Simulation summary

Q: What does MACE-MPA-0 (machine-learned potential) give for the Nb-Pt-Cu compound NbPtCu (space group P-6m2) (remark: without LO-TO splitting)?
A: The highest optical phonon frequency at Γ is 229 cm^-1.

Task: estimate the DFT-PBEsol result for the Zr-Mn compound Zr4Mn (space group I4/m) (remark: without LO-TO splitting).
Answer: highest optical phonon frequency at Γ 215 cm^-1

Q: What does PET-OMat-S (machine-learned potential) give for MnFeCoPd (space group P4mm) (remark: doubtful: it relaxed to a cell whose proportions differ from the given one's by over 8%; without LO-TO splitting)?
A: The highest optical phonon frequency at Γ is 255 cm^-1.

Q: What does DFT-PBEsol give for the vanadium aluminum germanide V8AlGe2 (space group C2/m) (remark: without LO-TO splitting)?
A: The highest optical phonon frequency at Γ is 391 cm^-1.

Q: What does SevenNet-0 (machine-learned potential) give for the V-Fe compound V6Fe7 (space group R-3m) (remark: without LO-TO splitting)?
A: The highest optical phonon frequency at Γ is 342 cm^-1.

Task: estimate the PET-OMat-S (machine-learned potential) result for the Y-Sc compound YSc8 (space group I4/mmm) (remark: without LO-TO splitting).
Answer: highest optical phonon frequency at Γ 181 cm^-1

Q: What does SevenNet-0 (machine-learned potential) give for ordered PbSnS1.5Se0.5 (space group R-3m) (remark: without LO-TO splitting)?
A: The highest optical phonon frequency at Γ is 223 cm^-1.

Task: estimate the DFT-PBEsol result for the Ti-V-Zn compound TiVZn4 (space group P4/mmm) (remark: without LO-TO splitting).
Answer: highest optical phonon frequency at Γ 270 cm^-1

Q: What does PET-OMAD-S (machine-learned potential) give for ZrAuIn (space group P63mc) (remark: without LO-TO splitting)?
A: The highest optical phonon frequency at Γ is 188 cm^-1.

Q: What does DFT-PBEsol give for the Ca-Zn-Al compound Ca6ZnAl (space group I4/mmm) (remark: without LO-TO splitting)?
A: The highest optical phonon frequency at Γ is 213 cm^-1.

Task: estimate the PET-OMat-S (machine-learned potential) result for the strontium copper manganese germanide SrCuMnGe2 (space group I-4m2) (remark: without LO-TO splitting).
Answer: highest optical phonon frequency at Γ 228 cm^-1

Q: What does MACE-MPA-0+D3(BJ) (machine-learned potential) give for the lithium thorium bromide Li2ThBr6 (space group P-31m) (remark: without LO-TO splitting)?
A: The highest optical phonon frequency at Γ is 277 cm^-1.

Task: estimate the rVV10 result for the lead bismuth sulfide PbBi2S4 (space group R-3m) (remark: without LO-TO splitting).
Answer: highest optical phonon frequency at Γ 243 cm^-1

Q: What does DFT-PBEsol give for BaPtGa (space group P213) (remark: without LO-TO splitting)?
A: The highest optical phonon frequency at Γ is 218 cm^-1.

Task: estimate the DFT-PBEsol result for the Hf-Ir-Pd compound Hf2IrPd (space group Cmcm) (remark: without LO-TO splitting).
Answer: highest optical phonon frequency at Γ 181 cm^-1

Task: estimate the DFT-PBEsol result for Hg3SSe2 (space group Cmc21) (remark: without LO-TO splitting).
Answer: highest optical phonon frequency at Γ 260 cm^-1

Q: What does PET-OMat-S (machine-learned potential) give for the Ti-Ir-Co compound Ti4IrCo (space group P4/mmm) (remark: without LO-TO splitting)?
A: The highest optical phonon frequency at Γ is 347 cm^-1.

Task: estimate the DFT-PBEsol result for ordered LaP0.8As0.2 (space group Immm) (remark: without LO-TO splitting).
Answer: highest optical phonon frequency at Γ 264 cm^-1

Q: What does DFT-PBEsol give for S2Sc3Te2 (space group C2/m) (remark: without LO-TO splitting)?
A: The highest optical phonon frequency at Γ is 304 cm^-1.

Task: estimate the EAM (force field) result for the Fe-Ni compound FeNi2 (space group I4_1/amd) (remark: without LO-TO splitting).
Answer: highest optical phonon frequency at Γ 449 cm^-1

Task: estimate the DFT-PBEsol result for the Ta-Mo compound Ta2Mo (space group P-3m1) (remark: without LO-TO splitting).
Answer: highest optical phonon frequency at Γ 216 cm^-1

Q: What does Stillinger-Weber (force field) give for ordered Cd0.2Hg0.8S (space group Cm) (remark: without LO-TO splitting)?
A: The highest optical phonon frequency at Γ is 360 cm^-1.

Task: estimate the PET-MAD-S 1.6 (machine-learned potential) result for CsPo (space group P6_3/mmc) (remark: without LO-TO splitting).
Answer: highest optical phonon frequency at Γ 66 cm^-1

Task: estimate the MEAM (force field) result for CrFe5Ni6 (space group C2/m) (remark: without LO-TO splitting).
Answer: highest optical phonon frequency at Γ 285 cm^-1

Task: estimate the MACE-MPA-0 (machine-learned potential) result for the Nb-Ni compound NbNi8 (space group I4/mmm) (remark: without LO-TO splitting).
Answer: highest optical phonon frequency at Γ 261 cm^-1

Q: What does PET-OMat-S (machine-learned potential) give for the Au-Sn-Bi compound Au4Sn2Bi3 (space group C2/m) (remark: doubtful: it relaxed to a cell whose proportions differ from the given one's by over 8%; without LO-TO splitting)?
A: The highest optical phonon frequency at Γ is 133 cm^-1.

Q: What does PET-OMat-S (machine-learned potential) give for the zirconium nickel boride ZrNi5B2 (space group Immm) (remark: without LO-TO splitting)?
A: The highest optical phonon frequency at Γ is 534 cm^-1.

Task: estimate the DFT-PBEsol result for Ru4GeSi3 (space group P4/mmm) (remark: without LO-TO splitting).
Answer: highest optical phonon frequency at Γ 464 cm^-1

Q: What does rigid-ion Morse (force field) give for the calcium zirconium oxide CaZrO3 (space group R3c) (remark: without LO-TO splitting)?
A: The highest optical phonon frequency at Γ is 905 cm^-1.

Q: What does PET-OMAD-S (machine-learned potential) give for Ta3Nb2Au (space group P4/mmm) (remark: without LO-TO splitting)?
A: The highest optical phonon frequency at Γ is 195 cm^-1.

Task: estimate the PET-OMat-S (machine-learned potential) result for MgY2Sc (space group P4mm) (remark: without LO-TO splitting).
Answer: highest optical phonon frequency at Γ 223 cm^-1

Task: estimate the MACE-MPA-0+D3(BJ) (machine-learned potential) result for YAgSe2 (space group P-3m1) (remark: without LO-TO splitting).
Answer: highest optical phonon frequency at Γ 195 cm^-1